{"formula": "OH-terminated anatase TiO2(001) with 4.7 terminal OH groups per nm²", "case": "reaction O-H* + Ti(OEt)4 → O-Ti(OEt)3* + EtOH (first ligand exchange), surface cell area 1.28 nm²", "xc": "rev-vdW-DF2//r2SCAN+rVV10", "remark": "not checked against measurements; the path is probably at a poor site", "reaction energy (from the separated reactants to the adsorbed products, before desorption) [eV]": -1.28}
{"formula": "amorphous In-Zn oxide (In:Zn = 2:1)", "case": "In atom (neighbours O at 2.09, 2.09, 2.18, 2.19, 2.27 and 2.55 Å; nearest metal In at 3.28 Å), defect-free, quenched sample 7", "xc": "HSE06 ΔSCF on r2SCAN geometries", "remark": "not checked against measurements; a learned potential made the glass", "core-level In 3d binding-energy shift (relative to its element's mean in the defect-free film) [eV]": -0.08}
{"formula": "HCN on the (001) face of Al/Cu-terminated η2-CuAl in the b < c < a setting", "xc": "RPBE//rev-vdW-DF2", "remark": "the same calculation in rev-vdW-DF2 missed its lab check", "adsorption energy (negative if bound) [eV]": -0.89, "formation energy (against CH4(g), NH3(g) and H2(g)) [eV]": 2.31}
{"formula": "TaCl adsorbed on Si-terminated TaSi2(10-12) precovered with 15.7 Si per nm²", "case": "1.53 nm² cell", "xc": "rev-vdW-DF2", "remark": "an adsorbed state may be short-lived; the layer has a lower arrangement that the search missed; the layer is metastable", "net Bader charge on the adsorbate [e]": 0.54, "work function change on adsorption [eV]": 0.13, "highest harmonic wavenumber of the adsorbate [cm-1]": 326}